compound & space group & system & method & valence band maximum below the vacuum level [eV] \\
\hline
In2WO6 & P42/mnm, No. 136 & (0 0 1) slab, 19.3 Å film & r2SCAN meta-GGA & 4.99 \\